compound, symmetry, theory, remark, formation energy [eV/atom]
ordered Ge0.25Sn0.75S0.75Se1.25, "P3m1, #156", DFT-LDA, doubtful: it includes the strain energy of another functional's geometry, -0.30
orthorhombic MgSiN2, Pna21, PBE+D3(BJ), -, -1.29
ordered GaTe0.5Se0.375S0.125, "P3m1, #156", r2SCAN+D3(BJ), -, -0.52
InB2P3, "P3m1, #156", DFT (PBE), -, -0.06
Cd6B2C3O3, "Pmm2, #25", DFT (PBE), -, 0.05
InGa2Sb3, "P3m1, #156", PET-OMat-S (machine-learned potential), -, -0.11
MgGa5P4, "R3m, #160", r2SCAN+rVV10, doubtful: it includes the strain energy of another functional's geometry, -0.28
AlGa3N4, Pm-3m, WC, doubtful: it includes the strain energy of another functional's geometry, -0.44
Hf2N2S, "P6_3/mmc, #194", DFT (PBE), doubtful: it includes the strain energy of another functional's geometry, -1.76
Ti3C2 MXene, "P6_3/mmc, #194", AM05, doubtful: it includes the strain energy of another functional's geometry, -0.73
Ru2Ni3Si10, I4/mmm, SCAN, doubtful: it includes the strain energy of another functional's geometry, -0.35
MgCd5O6, "P3m1, #156", MACE-MPA-0 (machine-learned potential), -, -1.39
ordered ZnGe0.5Si0.5N2, "P2_1, #4", optB88-vdW, doubtful: it includes the strain energy of another functional's geometry, -0.60
Mn2ZrTiO6, R3, DFT (PBEsol), -, -2.53
Al2Ga2AsPSb2, Pm, PET-OMat-S+D3(BJ) (machine-learned potential), -, -0.19
PtAgRu4, "P4/mmm, #123", DFT-LDA, doubtful: it includes the strain energy of another functional's geometry, 1.48
ordered Ga0.6Al0.4As0.4Sb0.6, "Imm2, #44", r2SCAN meta-GGA, doubtful: it includes the strain energy of another functional's geometry, -0.32
SbTaS4, "Cm, #8", PBE+D3(BJ), -, -0.59
In3Al2N5, Imm2, MACE-MPA-0 (machine-learned potential), -, -0.51
HfTa3C4, "Pm-3m, #221", DFT-LDA, doubtful: it includes the strain energy of another functional's geometry, -0.76
La3Rh2, "R-3, #148", BLYP, -, -0.76
Bi3AlO6, R3, SevenNet-l3i5 (machine-learned potential), -, -1.55
Al4P3N, "P-43m, #215", DFT (PBE), -, -0.65
La2TiScO6, "P4/mmm, #123", revPBE, doubtful: it includes the strain energy of another functional's geometry, -3.27